Calculated properties

## adsorbate-free Co (0001) facet, C atom (bonded to 3 H and C) of intact adsorbed BuNH2, adsorbed at an areal density of 1.19/nm²
r²SCAN ΔSCF on r²SCAN+rVV10 geometries results
remark: not checked against measurements; the hole is probably overscreened in this small cell
core-level C 1s binding-energy shift (relative to C bonded to 3 H and C in gaseous BuNH2, after adding the adsorbate-free surface's work function): -0.77 eV
final-state (screening) part of the C 1s shift (relative to C bonded to 3 H and C in gaseous BuNH2, after adding the adsorbate-free surface's work function): -1.85 eV